Calculated properties

At the PBEsol level, ScPdAg (Cmcm, No. 63) shows a bulk modulus of 120 GPa.
At the r²SCAN+SOC level, Ba$_{2}$Au$_{6}$Ge$_{3}$ (P-62m, No. 189) (remark: doubtful: it includes the strain energy of another functional's geometry) shows a formation energy of -0.5 eV/atom.
According to PBEsol, a (11-20)-oriented HgAsP surface (R3m, No. 160) (10.2-Å-thick slab) has an ionization energy of 4.7 eV.
At the PBEsol level, Ba substituting for Cs (next to 1 Bi, 4 Cs, 3 Rb and 3 Sb) in Cs4Rb2SbBi (P-6m2) (1 in 16) shows a density of states within about 0.4 eV of the Fermi level of 0.261 states/eV per atom.
At the EAM (force field) level, the (10-10) surface of TaWCo4 (P63mc) (8.1 Å film) shows a surface energy of 2.5 J/m2.
At the PBEsol level, BiTeO$_{3}$I (P2$_{1}$/c, No. 14) (remark: doubtful: it includes the strain energy of another functional's geometry) shows a formation energy of -1.0 eV/atom.
According to HSE12s, a neutral missing aluminum atom (V$_{Al}$) (site 4 of 4) in Ni$_{3}$Al$_{8}$ (C2/m, No. 12) (periodic cell with 33 atoms) has a density of states within about 0.4 eV of the Fermi level of 0.368 states/eV per atom.
According to MS-PBEl, Pb substituting for In in Ti3Ir4In (P4/mmm) (1 in 4) has a density of states within about 0.4 eV of the Fermi level of 0.592 states/eV per atom.